Calculations on HfCoRhZn [F-43m] with r2SCAN yield a mean atoms-in-molecules (AIM) basin volume for Hf of 12.5 Å³, a mean atoms-in-molecules (AIM) basin volume for Co of 14.0 Å³, a mean atoms-in-molecules (AIM) basin volume for Rh of 18.8 Å³ and a mean atoms-in-molecules (AIM) basin volume for Zn of 12.3 Å³.
Calculations on ErGa₂Ni [Cmcm] with r2SCAN yield a mean atoms-in-molecules (AIM) basin volume for Er of 15.6 Å³, a mean atoms-in-molecules (AIM) basin volume for Ni of 15.7 Å³ and a mean atoms-in-molecules (AIM) basin volume for Ga of 17.6 Å³.
With r2SCAN+U, we obtain for MgNiO₈P₂Sr [P1̄] a mean atoms-in-molecules (AIM) basin volume for Sr of 16.9 Å³, a mean atoms-in-molecules (AIM) basin volume for Mg of 5.0 Å³, a mean atoms-in-molecules (AIM) basin volume for Ni of 8.8 Å³, a mean atoms-in-molecules (AIM) basin volume for P of 2.8 Å³ and a mean atoms-in-molecules (AIM) basin volume for O of 14.5 Å³.
Calculations on Fe₄Si₄Y₃ [I4̄3m] with r2SCAN yield a mean atoms-in-molecules (AIM) basin volume for Y of 15.9 Å³, a mean atoms-in-molecules (AIM) basin volume for Fe of 14.1 Å³ and a mean atoms-in-molecules (AIM) basin volume for Si of 21.0 Å³.
Calculations on Cr₂Ga₃V₃ [Imm2] with r2SCAN yield a mean atoms-in-molecules (AIM) basin volume for V of 12.0 Å³, a mean atoms-in-molecules (AIM) basin volume for Cr of 13.3 Å³ and a mean atoms-in-molecules (AIM) basin volume for Ga of 16.9 Å³.
Calculations on CGaTaTi [P6₃mc] with r2SCAN yield a mean atoms-in-molecules (AIM) basin volume for Ti of 9.6 Å³, a mean atoms-in-molecules (AIM) basin volume for Ta of 13.8 Å³, a mean atoms-in-molecules (AIM) basin volume for Ga of 20.0 Å³ and a mean atoms-in-molecules (AIM) basin volume for C of 11.9 Å³.
With r2SCAN+U, we obtain for Tl2UF6 [Immm] a mean atoms-in-molecules (AIM) basin volume for Tl of 29.8 Å³, a mean atoms-in-molecules (AIM) basin volume for U of 16.4 Å³ and a mean atoms-in-molecules (AIM) basin volume for F of 15.2 Å³.
With r2SCAN, we obtain for C₄Ti₆Zn [Cmcm] a mean atoms-in-molecules (AIM) basin volume for Ti of 9.4 Å³, a mean atoms-in-molecules (AIM) basin volume for Zn of 21.3 Å³ and a mean atoms-in-molecules (AIM) basin volume for C of 13.3 Å³.
With r2SCAN, we obtain for Sm8CoGa3 [P63mc] a mean atoms-in-molecules (AIM) basin volume for Sm of 23.3 Å³, a mean atoms-in-molecules (AIM) basin volume for Co of 28.4 Å³ and a mean atoms-in-molecules (AIM) basin volume for Ga of 34.5 Å³.
With r2SCAN, we obtain for V2Co3Ga [Cmmm] a mean atoms-in-molecules (AIM) basin volume for V of 9.7 Å³, a mean atoms-in-molecules (AIM) basin volume for Co of 13.3 Å³ and a mean atoms-in-molecules (AIM) basin volume for Ga of 12.7 Å³.
With r2SCAN, we obtain for Co₄In₉Zr₁₁ [Cmmm] a mean atoms-in-molecules (AIM) basin volume for Zr of 16.8 Å³, a mean atoms-in-molecules (AIM) basin volume for Co of 18.5 Å³ and a mean atoms-in-molecules (AIM) basin volume for In of 24.7 Å³.
Calculations on Bi₂Mg₂Pd [Ibam] with r2SCAN yield a mean atoms-in-molecules (AIM) basin volume for Mg of 7.6 Å³, a mean atoms-in-molecules (AIM) basin volume for Pd of 24.2 Å³ and a mean atoms-in-molecules (AIM) basin volume for Bi of 40.7 Å³.
With r2SCAN+rVV10, we obtain for B3N3Cl6 [R3] a mean atoms-in-molecules (AIM) basin volume for B of 2.3 Å³, a mean atoms-in-molecules (AIM) basin volume for N of 14.5 Å³ and a mean atoms-in-molecules (AIM) basin volume for Cl of 27.9 Å³.
Calculations on Ga₅In₃O₁₂ [Ia3̄d] with r2SCAN yield a mean atoms-in-molecules (AIM) basin volume for In of 11.6 Å³, a mean atoms-in-molecules (AIM) basin volume for Ga of 8.0 Å³ and a mean atoms-in-molecules (AIM) basin volume for O of 12.3 Å³.
With r2SCAN, we obtain for Mo₂NbTa [Fm3̄m] a mean atoms-in-molecules (AIM) basin volume for Ta of 15.9 Å³, a mean atoms-in-molecules (AIM) basin volume for Nb of 14.7 Å³ and a mean atoms-in-molecules (AIM) basin volume for Mo of 18.0 Å³.
Calculations on AgCaLaPt [Amm2] with r2SCAN yield a mean atoms-in-molecules (AIM) basin volume for Ca of 14.9 Å³, a mean atoms-in-molecules (AIM) basin volume for La of 23.6 Å³, a mean atoms-in-molecules (AIM) basin volume for Pt of 33.2 Å³ and a mean atoms-in-molecules (AIM) basin volume for Ag of 31.2 Å³.
With r2SCAN, we obtain for SScSeZr [R3m] a mean atoms-in-molecules (AIM) basin volume for Sc of 10.9 Å³, a mean atoms-in-molecules (AIM) basin volume for Zr of 16.0 Å³, a mean atoms-in-molecules (AIM) basin volume for Se of 26.2 Å³ and a mean atoms-in-molecules (AIM) basin volume for S of 22.8 Å³.
With r2SCAN, we obtain for B₂Ni₁₃Y₃ [P6/mmm] a mean atoms-in-molecules (AIM) basin volume for Y of 13.9 Å³, a mean atoms-in-molecules (AIM) basin volume for Ni of 12.9 Å³ and a mean atoms-in-molecules (AIM) basin volume for B of 7.8 Å³.
With r2SCAN, we obtain for MgS₆Y₅ [C2/m] a mean atoms-in-molecules (AIM) basin volume for Y of 15.4 Å³, a mean atoms-in-molecules (AIM) basin volume for Mg of 5.7 Å³ and a mean atoms-in-molecules (AIM) basin volume for S of 27.5 Å³.
With r2SCAN+U, we obtain for Ag₂Br₆U [R3̄] a mean atoms-in-molecules (AIM) basin volume for Ag of 20.5 Å³, a mean atoms-in-molecules (AIM) basin volume for U of 20.1 Å³ and a mean atoms-in-molecules (AIM) basin volume for Br of 36.7 Å³.
With r2SCAN, we obtain for CuNi₃ [I4/mmm] a mean atoms-in-molecules (AIM) basin volume for Ni of 10.8 Å³ and a mean atoms-in-molecules (AIM) basin volume for Cu of 10.5 Å³.
Calculations on Ba2Pt4Ge3Sb [P-4m2] with r2SCAN yield a mean atoms-in-molecules (AIM) basin volume for Ba of 23.8 Å³, a mean atoms-in-molecules (AIM) basin volume for Pt of 24.3 Å³, a mean atoms-in-molecules (AIM) basin volume for Ge of 17.2 Å³ and a mean atoms-in-molecules (AIM) basin volume for Sb of 21.2 Å³.
With r2SCAN+rVV10, we obtain for C₁₂H₂₈Br₁₂Cu₆N₄Pb [R3̄] a mean atoms-in-molecules (AIM) basin volume for N of 8.3 Å³, a mean atoms-in-molecules (AIM) basin volume for H of 5.3 Å³, a mean atoms-in-molecules (AIM) basin volume for Pb of 25.5 Å³, a mean atoms-in-molecules (AIM) basin volume for Cu of 14.2 Å³, a mean atoms-in-molecules (AIM) basin volume for C of 7.8 Å³ and a mean atoms-in-molecules (AIM) basin volume for Br of 35.3 Å³.
Calculations on BeSe [P-3m1] with r2SCAN+rVV10 yield a mean atoms-in-molecules (AIM) basin volume for Be of 2.2 Å³ and a mean atoms-in-molecules (AIM) basin volume for Se of 34.6 Å³.